Computed values

DFT-r2SCAN run on silicon carbide (F-43m, no. 216), under uniaxial compression along [110], all other stress components relaxed finished: Si-C bond length (most elongated or least shortened bond) under a compressive strain of 10% = 1.870 angstrom, Si-C bond length (most elongated or least shortened bond) under a compressive strain of 12% = 1.865 angstrom
r²SCAN on r²SCAN+rVV10 geometries run on OH-terminated amorphous HfO2 (6.7 OH nm⁻²), surface Hf atom (bonded to 6 O, and to Cl of the adsorbate; 3.1 Å below the adsorbate-free surface's top heavy atom) beside intact adsorbed Si2Cl6, surface concentration Γ = 0.84 nm⁻² (remark: one small patch, and a learned potential made the glass; at best metastable, as a reacted form is lower) finished: ground-state partial charge on Hf from Bader analysis = 2.65 e, atoms-in-molecules (AIM) charge on Hf with the core vacancy present and its charge counted = 2.78 e
DFT-PBEsol run on nickel monoaluminide (Pm-3m, no. 221), gallium atoms randomly occupying aluminum lattice sites, 12% of Al sites, equivalent to 6.1 per 100 total lattice sites finished: mass density = 6.43 g cm⁻³, relative volume difference from the pristine crystal with the same number of sites (uncertain by 0.5 percentage points or more) = 0.6 %
optB86b-vdW on r²SCAN geometries run on zirconium nitride (Fm-3m, no. 225), vacancy-assisted Os migration, substituting for Zr, as a complex with a vacant Zr site (remark: not checked against measurements; a structure wasn't relaxed in its final electronic state) finished: impurity–vacancy binding energy (positive if attractive) = 0.38 eV
DD-PBE0 on HSE06 geometries run on α-gallium nitride, Mn substituting for Ga neighboring Al substituting for Ga, charge -1, spin 5/2, about C1 symmetry, nucleus: Mn with 4 N at 2.07 to 2.08 Å, part of the defect and with the most spin (remark: transition-metal guests' couplings missed their lab check; the orbital term is left out, and may be large) finished: ⁵⁵Mn Fermi contact parameter = -104 MHz, axial hyperfine constant b(⁵⁵Mn) (A∥ = A_iso + 2b) = 0.28 MHz
harmonic transition-state theory on r²SCAN+rVV10//rev-vdW-DF2 run on the reaction Mo(PhEt)2* → Mo(PhEt)* + PhEt* on Mo(110) precovered with 9.1 O per nm², 1.75 nm² cell, PhEt: ethylbenzene (remark: the same calculation in rev-vdW-DF2 missed its lab check on clean surfaces' barriers; the path may rise further; any barrier to entering the layer is left out; only an estimate, as no saddle converged; may be too fast, as any rise to the separated fragments isn't counted) finished: common logarithm of the reaction probability per surface collision from the gas phase at 300 °C, layer blocking not included = 0.0
G0W0@ωB97X-D3(BJ)//ωB97X-D3(BJ) run on gaseous Sn(iPr)(NMe2)3, name: tris(dimethylamido)(isopropyl)tin (remark: not checked against measurements) finished: binding energy of occupied level 8, counted from the highest, with levels of like energy grouped = 12.8 eV, binding energy of occupied level 9, counted from the highest, with levels of like energy grouped = 13.3 eV, binding energy of occupied level 10, counted from the highest, with levels of like energy grouped = 13.6 eV, binding energy of occupied level 11, counted from the highest, with levels of like energy grouped = 14.0 eV, binding energy of occupied level 12, counted from the highest, with levels of like energy grouped = 14.6 eV, binding energy of occupied level 13, counted from the highest, with levels of like energy grouped = 14.9 eV
LAK on r²SCAN geometries run on amorphous In-Ga-Zn-O (In:Ga:Zn = 1:4:1), O atom (bonded to 2 Ga and 1 Zn; 2.99 Å from the defect) at an O vacancy holding one H (charge -1; as H on metal; the missing O was bonded to 1 In, 2 Ga and 1 Zn; nearest metals Ga at 1.7 Å, Zn at 2.1 Å, In at 2.3 Å, Ga at 2.6 Å and Ga at 3.4 Å) (remark: such values missed their lab check; a learned potential made the glass; metals trap two of the electrons, and in HSE06 such forms are almost never as stable as charge +1; includes a lasting rearrangement of the glass; the sign means little, as η is near 1) finished: ¹⁷O quadrupolar coupling constant C_Q = -2.99 MHz
rev-vdW-DF2//r²SCAN+rVV10 run on (2×1)-reconstructed Ge(100) with OH/H-capped dimers (one of each per dimer, every OH on the same side of the row) after OH→Cl exchange of 0.8 per nm², removal of one surface atom as GeCl(g), in-plane supercell area: 1.28 nm2 (remark: not checked against measurements; an upper bound) finished: energy of removal at the most favourable site found, using surface ligands where any are needed = 4.32 eV
DFT-HSE06 run on monoclinic zirconia, O vacancy neighboring Y substituting for Zr, charge 0, spin 1/2, on the O site with 3 Zr at a mean 2.09 Å, about C1 symmetry, nucleus: O with 2 Zr at 2.03 to 2.07 Å and 1 Y at 2.24 Å, 3.67 Å from the atom with the most spin finished: ¹⁷O HFC principal value Aii (lowest in magnitude) = -4.56 MHz, ¹⁷O A-tensor eigenvalue of intermediate magnitude = -4.74 MHz, largest-magnitude principal value of the ¹⁷O hyperfine tensor = -9.96 MHz, core-polarization contribution to the ¹⁷O isotropic hyperfine coupling constant = 1.26 MHz
r²SCAN ΔSCF on r²SCAN+rVV10 geometries run on bare zinc-blende ZnS(110), surface S atom (bonded to 3 Zn, and to Hf of the adsorbate; 0.1 Å below the adsorbate-free surface's top heavy atom; one of 2 alike) beside intact adsorbed HfCl4, surface concentration Γ = 0.82 nm⁻² (remark: its lab check passed, but had no case like this) finished: S 2p3/2 binding energy (referenced to the vacuum level of the adsorbate-free surface, calibrated to one measured line) = 167.16 eV, EB(S 2p3/2) − EB(substrate S 2p3/2) = 0.08 eV, S 2p3/2 XPS shift due to initial-state effects, measured from the substrate's own peak = -0.06 eV, S 2p3/2 XPS shift due to final-state effects, measured from the substrate's own peak = 0.14 eV
HSE06 (partly with r²SCAN force constants) + T-matrix and Boltzmann transport run on wurtzite ZnO (P63mc), interstitial B, charge +3, no free-carrier scattering, 1e20 defects/cm³ (remark: the same calculation in r2SCAN missed its lab check on dopants that give free carriers; the defect's scattering is probably a little low; the longest shear waves are probably too slow; rough, as an atom is too loosely held to be harmonic) finished: average rate of phonon scattering by defects at 0.5 THz = 0.47 ns⁻¹, average rate of phonon scattering by defects at 1 THz = 170 ns⁻¹
DD-r²SCAN + one-dimensional multiphonon theory with HSE06 coupling run on rutile TiO2 (P42/mnm), Mg on Ti's site, net spin 1 μB at charge -1 and 0 μB at charge -2 (remark: one charge is never the lowest (negative U); depends on the cell's size; the host also self-traps holes; from an extrapolated curve; other routes probably dominate; such values missed their lab check badly, and real capture can be far faster) finished: hole capture cross-section σp at 300 K via direct multiphonon emission, defect charge q = -2 before capture = 3.6e-16 cm²
dielectric-dependent range-separated hybrid r²SCAN run on Cl adatom (on Se face) on free-standing Janus 2H-WSSe monolayer (remark: a charge is only barely stable) finished: stable charge state at midgap Fermi level = -1 e, largest stable q (signed) = 1 e, minimum stable defect charge q_min = -1 e
DFT-r2SCAN run on amorphous In-Ga-Zn-O (In:Ga:Zn = 3:1:1), In atom (bonded to 4 O; to 5 O without the defect; 2.31 Å from the defect) at an O vacancy (charge +2; the missing O was bonded to 3 In and 1 Zn; nearest metals Zn at 2.1 Å, In at 2.3 Å, In at 2.4 Å, In at 2.6 Å and Ga at 3.8 Å) (remark: not checked against measurements; a learned potential made the glass; without the cell's charged background, about 0.2 eV higher per unit of positive charge; with the core hole its sign may differ) finished: initial-state In 1s core-level binding energy shift relative to the In average in the defect-free film = 0.42 eV, initial-state In 1s core-level binding energy shift relative to the same atom in the defect-free structure = 0.53 eV
LAK on r²SCAN geometries run on amorphous In-Ga-Zn-O (In:Ga:Zn = 3:2:1), In atom (bonded to 5 O; to 4 O without the defect; 3.82 Å from the defect) at interstitial H (charge -1; as H on metal; nearest metals Ga at 1.7 Å, Ga at 1.9 Å, Ga at 2.8 Å, Ga at 2.9 Å and In at 3.3 Å) (remark: such values missed their lab check, which had only other elements; a learned potential made the glass; usually not the lowest form at this charge) finished: ¹¹⁵In C_Q = -263 MHz
r²SCAN on HSE06 geometries run on α-alumina (R-3c, no. 167), F substituting for O neighboring Cl substituting for O, charge -1, spin 1/2, about C1 symmetry, nucleus: O with 4 Al at 1.83 to 2.14 Å, 3.34 Å from the atom with the most spin (remark: this charge is never the stable one) finished: CQ(¹⁷O) = 2.89 MHz, Voronoi atomic spin population ρ = 0.034 electrons
TASK on r²SCAN geometries run on cerium-doped β-Ga2O3 (C2/m) at a doping level of 6.3×10²⁰ cm⁻³ (1.67% of the gallium sites), periodic supercell, dopant charge state q = 0, site next to 6 O, undoped r2SCAN cell parameters, SOC not included (remark: not checked against measurements; dopant states pin the Fermi level, so the carrier count is an estimate) finished: mean energy of the second-lowest majority-spin Ce f level in the conduction band (above the valence band edge) = 5.60 eV, bottom of the second-lowest majority-spin Ce f level in the conduction band (above the valence band edge) = 5.44 eV, top of the second-lowest majority-spin Ce f level in the conduction band (above the valence band edge) = 5.70 eV, filling of the second-lowest majority-spin Ce f level in the conduction band = 0.0 %, share on Ce of the second-lowest majority-spin Ce f level in the conduction band = 93 %
DFT-PBEsol run on bare Ru(0001), band of the umbrella of CH3 bonded to N (mixed with the antisymmetric deformation of CH3 bonded to N; 7 modes per cell) at the reacting site after the step Ti(NMe2)4 → Ti(NMe2)3* + NMe2*, 1.0 nm² cell (remark: such values missed their lab check in r2SCAN+rVV10; the product may have lower forms) finished: harmonic freq. (intensity-weighted avg.) = 1361 1/cm
PBE0-D3(BJ)//ωB97X-D3(BJ) run on gas-phase dissociative ionization e⁻ + Co(acac)(C4H6) → Co(acac)⁺ + 1,3-C4H6 + 2 e⁻, acac: acetylacetonato, ligand: butadiene (remark: not checked against measurements) finished: thermodynamic threshold energy at 0 K = 8.54 eV
DFT-r2SCAN run on amorphous oxide of In and Zn in the atomic ratio 1:5, Zn atom (bonded to 4 O; 2.49 Å from the defect) at an O vacancy (charge +2; the missing O was bonded to 2 In and 2 Zn; nearest metals In at 2.2 Å, Zn at 2.2 Å, In at 2.4 Å, Zn at 2.5 Å and Zn at 3.2 Å) (remark: such values missed their lab check; a learned potential made the glass; the structure isn't a minimum in HSE06) finished: C_Q(⁶⁷Zn) = 23.9 MHz, quadrupolar asymmetry = 0.51
r²SCAN ΔSCF on HSE06 geometries run on SiO2 on Si(001), Si atom (bonded to 1 O at 1.63 Å, 1 F at 1.77 Å and 2 Si at 2.32 Å; bonded to the added F; 1.1 Å into the Si from the interface) at a regular Si-Si bond with added F (charge +1; 0.2 Å into the amorphous SiO2 from the interface) in a stack (remark: atoms' shifts narrowly missed their lab check; one small model of the interface; the frozen core made Si's shifts 12% too large in test molecules) finished: EB(Si 2p, with defect) − EB(Si 2p, same atom without defect) = 1.90 eV
DFT-r2SCAN run on amorphous In-Zn oxide (In:Zn = 5:1), O atom (bonded to 3 In and 1 Zn; 3.99 Å from the defect) at an O vacancy holding one H (charge -1; as H on metal; the missing O was bonded to 4 In; nearest metals In at 1.7 Å, In at 2.4 Å, In at 2.4 Å, In at 2.8 Å and Zn at 3.4 Å) (remark: not checked against measurements; a learned potential made the glass; metals trap two of the electrons, and in HSE06 such forms are almost never as stable as charge +1; without the cell's charged background, about 0.2 eV higher per unit of positive charge; with the core hole its sign may differ) finished: initial-state O 1s core-level binding energy shift relative to the O average in the defect-free film = -0.15 eV, initial-state O 1s core-level binding energy shift relative to the same atom in the defect-free structure = -0.09 eV
r²SCAN+rVV10 with spin–orbit coupling run on P_S defect in freestanding single-layer 2H-WS2 at −2% biaxial strain (remark: depends on the cell's size; a carrier spreads over the cell; such values missed their lab check) finished: (0/-) acceptor level above the valence band = 0.47 eV, (0/-) acceptor level below the conduction band = 1.29 eV, (0/-1) transition level referenced to vacuum = -5.18 eV
PBEsol ΔSCF on r²SCAN+rVV10 geometries run on pristine (010) facet of Pnma NiSi (smallest lattice constant b), Ti atom (bonded to 4 I, and to 3 Si and 4 Ni of the surface) of intact adsorbed TiI4, surface concentration Γ = 0.89 nm⁻² (remark: its lab check passed, but had no case like this; the thin slab distorts; the surface is metastable, as it has a lower form; partly dissociated, with a bond stretched by over 18%; its calibration, in a metal, may not carry over; at best metastable, as a reacted form is lower; less sure for a transition metal in a compound) finished: EB(Ti 2p3/2) (EF = 0, calibrated to one experimental line) = 454.45 eV
rev-vdW-DF2 on r²SCAN+rVV10 geometries run on GeO2 (amorphous), reaction Ge-O + HBr → Ge-Br + H-O of one molecule with one Ge-O bond, for one 1.74 Å Ge–O bond chosen for its low-energy transition state, attacked Ge coordinated by 4 O, leaving O by 2 Ge, Ge–O–Ge angle 131° (remark: the same calculation in r2SCAN+rVV10 missed its lab check on reaction energies; a learned potential made the glass; the attacked bond doesn't fully break) finished: reaction energy relative to the gas-phase molecule and the pristine glass (negative = exothermic) = -0.31 eV
DFT-HSE06 run on diamond cubic Si (Fd-3m), Pt on Si's site next to Sn on Si's site, charge -1, spin 1/2, about C1 symmetry, nucleus: Si with 4 Si at 2.31 to 2.36 Å, 3.88 Å from the atom with the most spin (remark: sensitive to the k-mesh) finished: Voronoi atomic spin population ρ = 0.019 electrons, s-orbital spin population in the atom's PAW sphere = 0.003 electrons, local p-channel spin population (PAW-sphere projection) = 0.008 electrons
B3LYP-D4/C-PCM run on fourth transition state in the aqueous cleavage of the Ge-O bond of Ge(OH)F2-OSiH3 (a cluster model of SiGe's oxide) by HF, 3 further explicit waters, etchant at 1 mol/L, associative path; at this point: Ge-O breaks finished: Ge-O bond distance (bond to the leaving group) = 3.034 angstrom, imaginary frequency (absolute value) = 52 1/cm
TASK on r²SCAN+rVV10 geometries run on vanadium-doped 2H-WSe2 (P63/mmc) at a doping concentration of 2.0×10²¹ cm⁻³ (12.5% of W sites), neutral dopants periodically arranged in the layered bulk, cell fixed to the undoped r2SCAN+rVV10 one, spin-orbit interaction omitted (remark: not checked against measurements) finished: energy shift upon doping of the lowest majority-spin level of the split conduction band minimum = -0.332 eV, spectral weight of the lowest sublevel of the split conduction band edge (majority spin) = 7 %, shift ΔE of the second-lowest CBM-derived majority-spin level upon doping = -0.078 eV, spectral weight of the second-lowest CBM-derived level (majority spin) = 43 %, doping-induced shift of the third-lowest level into which the conduction band edge splits, majority spin = 0.071 eV, percentage spectral weight of the third-lowest split CBM level, majority-spin channel = 28 %
DFT-r2SCAN run on polar orthorhombic (Pca21) HfO2 with Al on 6.25% of the cation sites and Mo on 3.12% of the cation sites, stress-free, one quasi-random Hf29Al2MoO64 cell, uniform polarization reversal through the tetragonal structure (remark: not checked against measurements; the tetragonal structure is distorted) finished: transition-state energy for polarization switching, relative to the initial polar state = 40.8 meV per formula unit, E_reversed − E_initial (dopants fixed in place) = 10.6 meV per formula unit, spontaneous polarisation along c, taken as half the switched charge = 43.7 μC/cm2
r²SCAN ΔSCF on r²SCAN+rVV10 geometries run on (2×2) phase of fcc-site O on Pt(111) at 1/4 ML coverage, O atom (in C8H10O2Ru; bonded to C; the lower in binding energy of 2 such) of the adsorbed product of the step Ru(dmbd)(CO)3 → Ru(dmbd)(CO)2* + CO* (dmbd = 2,3-dimethylbutadiene), surface concentration Γ = 0.94 nm⁻² (remark: its lab check passed, but had no case like this; the program warned about the relaxation's electronic state; the product may have lower forms) finished: EB(O 1s) (EF = 0, calibrated to one experimental line) = 531.00 eV
DFT-HSE06 run on bixbyite In2O3 (Ia-3), Al on In's site next to Al on In's site, charge +1, spin 1/2, on the In site with 6 O at a mean 2.18 Å and the In site with 6 O at a mean 2.19 Å, about C1 symmetry, nucleus: O with 1 Al at 2.13 Å, 3 In at 2.17 to 2.22 Å and 1 O at 2.34 Å, 2.34 Å from the atom with the most spin finished: local p-channel spin population (PAW-sphere projection) = 0.200 electrons